r2SCAN run on amorphous-SiO2/mostly crystalline HfO2 interface with an oxide layer of B and Sc in a 50:50 ratio at a dose of 10.9×10¹⁴ cations per cm² (remark: a learned potential made the glass; this method failed its lab check) finished: shift in threshold voltage = -0.246 V, change in thickness on adding the layer = 3.192 Å, energy difference ΔE per cation relative to the parent oxide crystal = 0.123 eV
r2SCAN run on amorphous SiO2/largely crystalline HfO2 with an oxide layer of Be, at 3.6×10¹⁴ cations/cm² (remark: a learned potential made the glass; this method failed its lab check) finished: shift in threshold voltage = 0.007 V, change in thickness on adding the layer = 0.597 Å, energy difference ΔE per cation relative to the parent oxide crystal = 0.606 eV